First-principles data

Calculations on gaseous Cr(CO)4 (name: tetracarbonylchromium) with r2SCAN-D4//ωB97X-D3(BJ) (remark: a ground state's spin is unsure) yield an adiabatic ionization energy of 7.69 eV.